We ran r2SCAN+rVV10 on a V_Cr^× center in CrMnCoSi [F-43m] (32-atom supercell, elemental reference states) (remark: doubtful: the run may have ended in a false, metastable or unconverged electronic or spin state) and found that its formation enthalpy is -2.37 eV.

We ran OFR2 on a Te_i^× center in ordered PtSe1.8Te0.2 [P3m1] (45-atom supercell, elemental reference states) (remark: doubtful: it includes the strain energy of another functional's geometry) and found that its formation enthalpy is 1.59 eV.